DFT results

[PBEsol] ZrRhAl₅ in P4/mmm, -0.8% biaxial strain in the (100) plane: V/N = 16.5 Å3/atom
[PET-MAD-S 1.6 (machine-learned potential)] ordered MgHf₀.₅Zr₀.₅Sb₂ in P2/m: V/N = 25.9 Å3/atom